Sr2AsI [R-3m, no. 166], +3% [1-100] uniaxial strain, lateral dimensions fixed by HSE06 (remark: without LO-TO splitting) => highest zone-center phonon frequency 149 cm⁻¹
AlB2N3 [Cmc21], +1% biaxial strain in the (001) plane by r2SCAN (remark: without LO-TO splitting) => highest zone-center phonon frequency 1107 cm⁻¹
Co3Ni [Pm-3m, no. 221], under 4.5 GPa by LDA => net magnetic moment 1.3 μB per atom
GaBiO4 [Cmmm] by PBEsol (remark: doubtful: two programs disagree under PBEsol) => lowest optical phonon at the zone centre (negative if imaginary) 83.49 cm⁻¹
HfZr3Mo4N4 [I4mm] by r²SCAN+SOC => calculated band gap 0.0 eV
Sr2BeN2 [I4/mmm] by LDA => calculated smallest direct gap 0.928 eV
In2Ga4AlAsSb6 [Cm, no. 8] by HISS => mean electron effective mass 0.06 electron masses
Cl3F [Cmc21], at 4 GPa by TASK => calculated smallest direct gap 3.291 eV